[r2SCAN+rVV10] Rb2PdTe2 (Immm), (010) surface: surface energy = 0.47 J/m2
[r2SCAN] Ba2In2O5 (Ima2): magnetic moment = 0.00 μB/atom
[r2SCAN] Fe14CoGa (Cmmm): volume = 11.8 Å³/atom
[r2SCAN+rVV10] CsAg2I3 (Pnma): calculated band gap = 2.75 eV
[PBEsol] Sr4Ga6O13 (I-43m): density = 4.10 g/cm³, energy above competing phases = 66 meV/atom
[r2SCAN] BaIrZn (P63/mmc): magnetic moment = 0.00 μB/atom
[r2SCAN+rVV10] MgAl2Sb2Te (Imm2): magnetic moment = 0.00 μB/atom
[G0W0 from r2SCAN (with r2SCAN's spin-orbit coupling added)] HfGe4O10 (C2/m): calculated least direct gap by G0W0 with spin-orbit coupling = 6.45 eV, calculated excess of the least direct gap over the band gap by G0W0 with spin-orbit coupling = 0.09 eV
[r2SCAN] CoIrSi (Pnma): magnetic moment = 0.00 μB/atom
[r2SCAN+rVV10] hexagonal perovskite BaNiO3: bulk modulus = 104 GPa
[the study of adsorption in HSE06 (starting from r2SCAN's structures)] Cs3MoO5 (Ibam), (011) surface: adsorption energy of H by HSE06 = -2.80 eV
[r2SCAN] CsCa2La2BiFe2TiO12 (P-1): bulk modulus = 48 GPa